DFT results

Crystal  Symmetry  Case  Theory  Remark  Result
GaAs  -  Ba$_{\mathrm{Ga}}$, charge state -1, off-center Ba, free-carrier scattering neglected, defect concentration 1×10²⁰ cm⁻³, 300 K, RTA  HSE06 (partly with r²SCAN force constants) + T-matrix and Boltzmann transport  the same calculation in r2SCAN missed its lab check on dopants that give free carriers; the defect's scattering is probably a little low; from a small supercell, whose images affect the defect strongly; rough, as an atom is too loosely held to be harmonic  phonon frequency (below which 50% of the heat is carried) 2.5 THz; phonon mean free path (below which 50% of the heat is carried) 56 nm
elementary step SiHCl$_{2}$* → SiCl$_{2}$* + H* over the silicon-terminated (021) facet of C49-phase TiSi$_{2}$ (axis convention a < c < b)  -  -  rev-vdW-DF2  -  Si-H distance in the transition state (breaking bond) 2.22 Å; magnitude of the transition state's imaginary frequency (rigid slab) 247 cm-1; net Bader charge on the adsorbate in the transition state -0.80 e; zero-point correction to the forward barrier -0.08 eV
polar orthorhombic (Pca21) HfO2 with Gd on 12.5% of the cation sites and Ta on 12.5% of the cation sites  -  stress-free, one quasi-random Hf24Gd4Ta4O64 cell  DFT-PBEsol  -  mean static permittivity (at fixed strain) 24.4; static permittivity along the long axis a (at fixed strain) 21.5; static permittivity along b (at fixed strain) 27.2; static permittivity along the polar axis c (at fixed strain) 24.4
pre-reactive complex in the gas-phase insertion reaction of Al(CH$_{3}$)$_{2}$Cl with SiCl$_{2}$ to give Al(SiCl$_{3}$)(CH$_{3}$)$_{2}$  -  total electron spin 0  ωB97X-D3(BJ)  -  entropy at 298 K and 1 bar relative to the separated reactants -176.7 J/(mol K); Al-Cl distance (additional bond between the two reactants) 2.31 Å; Al-Cl Mayer bond order (additional bond between the two reactants) 0.60; total Hirshfeld charge on the first reactant's atoms 0.01 e
interstitial Cl in amorphous In-Zn oxide (In:Zn = 1:1)  -  at a site where it rests at charge -1 as a chloride ion, with Cl bonded to Zn at 2.33 Å, Zn at 2.61 Å, Zn at 2.72 Å, Fermi level at the conduction band minimum, against ½Cl2  DD-PBE0  a learned potential made the glass; not checked against measurements; one site in one model  formation energy (charge -1) -0.62 eV
(100)-(2×1) Si$_{0.5}$Ge$_{0.5}$ with a single H on each dimer atom, having adsorbed 1.6 HCl per nm²  -  reaction HCl(g) → HCl(surface, split or whole), A = 1.23 nm² per surface cell  (RPA+rSE)@PBEsol//r²SCAN+rVV10  r2SCAN+rVV10 missed its lab check on metals; a rebuilt layer, which a real surface needn't reach; one random arrangement of the alloy  mean reaction energy (from zero up to this coverage) -1.01 eV
CH$_{3}$CHNCH$_{3}$ on Cu(111)  -  -  rev-vdW-DF2  this method missed its lab check on binding energies  harmonic free energy of adsorption at 10 Pa (200 °C) 0.50 eV; harmonic free energy of adsorption at 10 Pa (300 °C) 0.74 eV; harmonic free energy of adsorption at 10 Pa (400 °C) 0.98 eV
hexagonal Ti  P6$_{3}$/mmc, #194  one fluorine atom captured by a single vacancy, F in 5-fold Ti coordination  r²SCAN+rVV10 on rescaled r²SCAN geometries  not checked against measurements  binding energy of interstitial F to the vacancy (positive if they attract, without zero-point energy) 0.63 eV; binding energy of interstitial F to the vacancy (positive if they attract, with zero-point energy from r2SCAN) 0.63 eV
gas-phase dissociative electron attachment e⁻ + Sn(tBu)(NMe2)2 → Sn(tBu)(NMe2)⁻ + NMe2  -  -  r²SCAN-D4//ωB97X-D3(BJ)  not checked against measurements  thermochemical threshold energy at 0 K 0.43 eV
antipolar orthorhombic (Pbca) Hf0.5Zr0.5O2 with Y on 6.25% of the cation sites and compensating vacancies on 1.56% of the O sites  -  clamped to the polar phase's (111) plane at -2% biaxial strain, in its own lowest orientation, one quasi-random Hf15Zr15Y2O63 cell  DFT (LDA)  not checked against measurements  shortest edge of the pseudocubic cell 4.950 Å; middle edge of the pseudocubic cell 5.009 Å; longest edge of the pseudocubic cell 5.164 Å
Si  -  N$_{\mathrm{Si}}$-N$_{\mathrm{Si}}$ pair, charge 0, atom: Si with 1 N at 1.83 Å and 3 Si at 2.36 to 2.42 Å, 1.8 Å from the defect  HSE06 ΔSCF on r²SCAN geometries  such values missed their lab check; one k-point can split like atoms by about 0.3 eV; the frozen core may make Si's shifts 10 to 20% too large; r2SCAN's shift here is over 25% off that measured for like bonds  core-level Si 2p binding-energy shift (relative to the perfect crystal) 0.92 eV
m-ZrO$_{2}$  -  Cl$_{\mathrm{O}}$-H$_{\mathrm{i}}$ pair, most favourable atomic arrangement for each defect charge  DFT-HSE06  not checked against measurements  relaxation volume (charge +2, Fermi level at the valence band top) 5.8 Å³; relaxation volume (charge +2, Fermi level at the conduction band bottom) 4.7 Å³; slope of the formation energy with tensile biaxial strain in the (001) plane (charge +2, Fermi level at the valence band top) -219 meV/%; slope of the formation energy with tensile strain under uniaxial stress along [100] (charge +2, Fermi level at the valence band top) 36 meV/%